Compound, Symmetry, System, Method, Remark, Specific surface energy [J/m²]
La2Ac4O6Te3, Fmmm, (001) surface, r2SCAN+rVV10, -, 0.86
PtGaIrSiS2 (20-1) surface, "P21, #4", -, DFT (r2SCAN), -, 1.07
SrCaMn2Bi2H2 (102) surface, "P4mm, #99", -, DFT (r2SCAN), may be polar, 0.63
TlInGaI3 (11-1) surface, "P21/m, #11", -, r2SCAN+rVV10, -, 0.25
Cd2OSe (101) surface, "I-42d, #122", -, DFT (r2SCAN), -, 0.58
nitryl hexafluoroantimonate ((NO2)SbF6), "Cmmm, #65", (011) face, r2SCAN+rVV10, -, 0.27
ZrTa2B6 (11-26) surface, "P6/mmm, #191", -, DFT (r2SCAN), -, 2.22
NaSr2MgRe2O9, P4/mmm, (203) surface, DFT (r2SCAN), -, 1.01
Os3IrB4 (21-30) surface, "P-6m2, #187", -, DFT (r2SCAN), -, 3.01
Si16BC14N, P-42m, (104) surface, DFT (r2SCAN), may be polar, 3.09
tin(II) tungstate (SnWO4), "I41/a, #88", (101) face, DFT (r2SCAN), -, 0.08
In2Ge3SiS2, P3m1, (01-15) surface, r2SCAN+rVV10, perhaps lowered by a distortion, 0.86
PZT 75/25 (Pb4Zr3TiO12), "Pm, #6", (031) face, DFT (r2SCAN), -, 0.97
Ba3Ir2O9, P-6m2, (10-10) surface, DFT (r2SCAN), may be polar, 0.68
ordered In0.5Ga0.5N (110) surface, "I-42d, #122", -, DFT (r2SCAN), -, 1.72
NaPd3Hg5 (0001) surface, "P6/mmm, #191", -, DFT (r2SCAN), -, 0.36
Hf3CoRh2Bi3 (101) surface, "Pnma, #62", -, DFT (r2SCAN), -, 0.77
Rh2PdIn3Ge4 (111) surface, "I4/mmm, #139", -, DFT (r2SCAN), -, 0.86
K2GeH2 (010) surface, "P-1, #2", -, DFT (r2SCAN), -, 0.14
Li2SiP2, Fdd2, (010) surface, DFT (r2SCAN), -, 0.66
Ag2HgGeS4 (001) surface, "I-42m, #121", -, DFT (r2SCAN), -, 0.30
LaNb3S6 (0001) surface, "P6322, #182", -, r2SCAN+rVV10, may be polar, 1.41
NaCaIn4N4, P2/m, (001) surface, r2SCAN+rVV10, -, 1.01
Ta5SiSb2 (101) surface, "I4/mcm, #140", -, r2SCAN+rVV10, -, 1.76